[r2SCAN] MgTi3C2N2 [No. 123]: volume = 9.9 Å³ per atom
[r²SCAN+U] NaLaMgWO6 [P21]: bulk modulus = 136 GPa
[the study of doping limits (r²SCAN+rVV10, against HSE06's band edges)] BSe [No. 160]: n-type doping limit below the conduction-band bottom = 0.04 eV
[r2SCAN] zinc blende Ge0.5Si0.5 (210) [No. 216]: ionization energy = 4.83 eV